DFT results

According to transition-state theory on r2SCAN+rVV10 (no better than guessing on published processes), the initial uptake of MoCl5 after the inhibitor acetylacetone (enol) (100 Pa; a layer with a one-molecule gap in each cell wherever it stays) on bare copper(111) versus amorphous SiO$_{2}$, OH coverage 4.1 nm⁻² (precursor at 10 Pa) (remark: this method missed its lab check on sticking probabilities; first steps on ideal surfaces, not a film's selectivity; one patch of a glass that a learned potential made; the slab has a lower form; this approach missed its lab check on selectivity; uptake on Cu(111) may be too high; uptake on SiO2 may be too low) has a base-10 logarithm of the uptake rate on Cu(111) relative to SiO$_{2}$ at 250 °C of 1.0, a base-10 logarithm of the uptake rate on Cu(111) relative to SiO$_{2}$ at 400 °C of 1.8 and a base-10 logarithm of the uptake rate on Cu(111) relative to SiO$_{2}$ at 550 °C of 2.2.